Computed values

α-cristobalite SiO2(101) with 4.9 single silanols per nm², band of the Si-O stretch of OH bonded to Si (mixed with the bend of OH bonded to Si; motion of the slab's own bonds; the lower in wavenumber of 2 such; one mode per cell) at the reacting site before the step Ga-O-H* + HfCl4 → Ga-O-HfCl3* + HCl (earlier: GaMe3 binds at O-H and loses Me as CH4, then H2O replaces the grafted group's Me with OH, releasing CH4 (twice)), 1.6 nm² cell
functional: r²SCAN+rVV10
bond length averaged over the stretching bonds: 1.627 Å
bond-projected interatomic force constant in Cartesian coordinates: 26.9 eV/Å²
relative contribution of the named vibration to the band: 45 %